dehydrated a-SiO2 (1.4 free OH nm⁻², strained and exposed Si), SiH3Cl adsorbed, A = 1.45 nm², P = 10 Pa; transition-state theory on ωB97M-V//r2SCAN+rVV10 (remark: not checked against measurements; one patch of a glass that a learned potential made; the slab has a lower form); log10 of the equilibrium fractional coverage by the intact molecule, ignoring reactions (250 °C): -7.2